{"formula": "orthorhombic In2GaN3", "sg": "Cmc2_1, #36", "case": "carriers: electrons", "xc": "a model fitted to full electron-phonon transport (PBEsol, on bands fitted to HSE06's)", "peak directionally averaged thermoelectric power factor for electrons, predicted by a model fit to full matrix elements [μW/(cm K²)]": 18}